First-principles data

- SmNiSb (samarium nickel antimonide) [F-43m, cubic]: r2SCAN enthalpy of formation -0.98 eV atom⁻¹
- BSe2 [P21/c]: r2SCAN+rVV10 enthalpy of formation -0.17 eV atom⁻¹
- intermetallic Sr5Au2 [C2/c, monoclinic]: r2SCAN enthalpy of formation -0.51 eV atom⁻¹
- intermetallic Ca4LaAg5 [P4/mmm, tetragonal]: r2SCAN enthalpy of formation -0.28 eV atom⁻¹